According to BEEF-vdW, Pb5Se4Te [I4/mmm] has a directionally averaged hole effective mass (harmonic mean) of 0.161 mₑ.

At the r2SCAN level, ordered Hg0.5Zn0.5S [Pmc2_1] shows a directionally averaged hole effective mass (harmonic mean) of 0.308 mₑ.

At the BEEF-vdW level, CuAl2AsSe2 [F222] shows a directionally averaged hole effective mass (harmonic mean) of 0.358 mₑ.

According to r²SCAN+SOC, KCdSbCl6 [P312] (remark: doubtful) has a directionally averaged hole effective mass (harmonic mean) of 5.535 mₑ.